Computed values

[r2SCAN+U] Ag2Co2In(PO4)3 (C2/c, No. 15): largest atom-resolved magnetic moment = 2.60 μ_B, saturation magnetization = 0.00 T, energy by which FM order is favored over the best competing order = -3 meV per magnetic atom
[r2SCAN] CoPTe (P213, No. 198): computed electronic band gap = 0.7 eV
[r2SCAN] GeSi6Se12S2 (I-4): heat of formation = -0.5 eV/atom
[DD-r2SCANH] BeAl5C2N3 (R3m, No. 160): computed electronic band gap = 3.5 eV
[r2SCAN] LiAgCl2 (R-3m, No. 166): ion-clamped dielectric constant (r²SCAN) = 3.55
[vdW-DF-cx] Ge2Se3 (P-3m1, No. 164): magnetic moment = 0.0 μB/atom
[r2SCAN with the gap of HSE06, with independent particles] TlGa3Al4I16 (P1, No. 1): k (film, λ = 193 nm) = 1.18, refractive index n of the film at 193 nm = 2.18
[Boltzmann equation in PET-MAD, on a structure that the potential relaxed and DFT didn't] TlAg2InO4 (P-3m1, No. 164), temperature: 300, grain: 50: coherence (tunnelling) conductivity normalised to total κL at 300 K (BTE, MLIP force constants) = 2.84 %, four-phonon scattering fraction for heat-carrying phonons at 300 K (BTE, MLIP) = 15.8 %, phonon MFP at 50% of cumulative κL at 300 K from the Boltzmann transport equation with an MLIP = 25.5 nm, κL along a at 300 K (MLIP, BTE) = 6.96 W/m-K, phononic thermal conductivity κph parallel to the crystallographic b axis at 300 K from the BTE with a machine learning potential (MLP) = 6.96 W/m-K, lattice contribution to the c-axis thermal conductivity at 300 K from Boltzmann transport theory with a machine learning potential (MLP) = 7.25 W/m-K
[r2SCAN] Ba6HfO8 (Fm-3m): lattice contribution to the thermal conductivity along a at 300 K (Boltzmann transport, r2SCAN functional) = 1.84 W/m-K, lattice thermal conductivity along the b axis at 300 K (BTE, r2SCAN) = 1.84 W/m-K, c-axis lattice thermal conductivity at 300 K from the Boltzmann transport equation with r2SCAN = 1.84 W/m-K, Λ at κ_cum/κL = 0.5 (r2SCAN phonon BTE, 300 K) = 7.0 nm, κL (avg., isotopically pure, 300 K, r2SCAN-BTE) = 1.84 W/m-K, four-phonon contribution to the total scattering rate of heat-carrying phonons at 300 K (BTE, r2SCAN) = 12.9 %
[r2SCAN+rVV10] Ag2MgGeTe4 (Pc, No. 7): mean atomic volume = 31 Å³ per atom
[r2SCAN] Mn3GeAs4 (I-42m, No. 121): mean atomic volume = 24 Å³ per atom
[r2SCAN+rVV10] Hf4AsN4Br2 (R-3m, No. 166): magnetic moment = 0.0 μB/atom
[Meep, on r2SCAN with the gap of HSE06] monoclinic Ca2Nb2O7: wire-grid extinction ratio (ER) at λ = 193 nm = 37.1 dB, optical transmission through the wire-grid polarizer (WGP) at 193 nm = 21 %
[r2SCAN+rVV10] KSiB3 (R-3m, No. 166): theoretical density = 2.58 g cm⁻³, E_coh per atom = 5.04 eV/atom
[HSE06] Be5Si2N6 (Cm, No. 8), nonmagnetic calculation: heat of formation = -1.2 eV/atom
[rev-vdW-DF2] SiN2S3O14 (P321, No. 150): magnetic moment = 0.0 μB/atom